C$_{17}$H$_{16}$BrNO (space group P2$_{1}$, No. 4) was studied in r2SCAN+rVV10, where its nearest neighbours (H–N) equals 1.01 Å, its nearest neighbours (C–H) equals 1.08 Å, its nearest neighbours (C–O) equals 1.22 Å, its nearest neighbours (C–C) equals 1.38 Å, its nearest neighbours (C–N) equals 1.38 Å and its nearest neighbours (C–Br) equals 1.91 Å.
Ta$_{4}$Nb$_{2}$Ga$_{3}$C$_{3}$ (space group C2/c, No. 15) was studied in r²SCAN, where its nearest neighbours (Ta–C) equals 2.17 Å, its nearest neighbours (Nb–C) equals 2.19 Å and its nearest neighbours (Ta–Ga) equals 2.81 Å.
Within r2SCAN+rVV10, C$_{13}$H$_{8}$N$_{4}$S$_{4}$ (space group C2/c, No. 15) is found to have a nearest neighbours (C–H) of 1.09 Å, a nearest neighbours (C–N) of 1.16 Å, a nearest neighbours (C–C) of 1.39 Å and a nearest neighbours (C–S) of 1.72 Å.
Within r2SCAN+rVV10, IrTe2 (space group C2) is found to have a nearest neighbours (Ir–Te) of 2.60 Å.
Within r²SCAN, YZn$_{3}$As$_{3}$ (space group Ama2, No. 40) is found to have a nearest neighbours (Zn–As) of 2.36 Å and a nearest neighbours (Y–As) of 2.92 Å.
Na$_{3}$AmSb$_{2}$ (space group P$\bar{3}$m1, No. 164) was studied in r2SCAN+rVV10, where its nearest neighbours (Na–Sb) equals 3.01 Å, its nearest neighbours (Na–Na) equals 3.18 Å and its nearest neighbours (Am–Sb) equals 3.33 Å.
Mn$_{3}$Ni (space group Pmmn, No. 59) was studied in r²SCAN, where its nearest neighbours (Mn–Ni) equals 2.54 Å and its nearest neighbours (Mn–Mn) equals 2.59 Å.
LaY$_{2}$Cu (space group P4/mmm, No. 123) was studied in r²SCAN, where its nearest neighbours (Y–Cu) equals 2.99 Å and its nearest neighbours (La–La) equals 3.50 Å.
Nd4PdO7 (space group P-1) was studied in r²SCAN, where its nearest neighbours (Pd–O) equals 2.03 Å and its nearest neighbours (Nd–O) equals 2.31 Å.
Within r²SCAN, LiMnRuO$_{6}$ (space group C2, No. 5) is found to have a nearest neighbours (Mn–O) of 1.86 Å, a nearest neighbours (Ru–O) of 1.86 Å and a nearest neighbours (Li–O) of 2.09 Å.
Within r²SCAN, La2MnCu3Ge4 (space group P-4m2) is found to have a nearest neighbours (Cu–Ge) of 2.45 Å, a nearest neighbours (Mn–Ge) of 2.54 Å and a nearest neighbours (La–Cu) of 3.26 Å.
Within r²SCAN, ScNbAs (space group Pnma, No. 62) is found to have a nearest neighbours (Nb–As) of 2.64 Å and a nearest neighbours (Sc–As) of 2.79 Å.